Simulation summary

Q: What does r2SCAN meta-GGA give for Mn9CoPt2 [P-3m1] (remark: not the ground state)?
A: The density of states within about 0.4 eV of the Fermi energy is 0.979 states/eV per atom, the spin polarisation near the Fermi level is -1.77 % and the maximum local spin moment is 3.426 μB.

Task: estimate the r2SCAN meta-GGA result for Ba₃FeBi₂O₉ [P3̄m1, no. 164] (at 1.5 GPa).
Answer: density of states within about 0.4 eV of the Fermi energy 0.081 states/eV per atom, spin polarisation near the Fermi level -22.47 % and maximum local spin moment 3.863 μB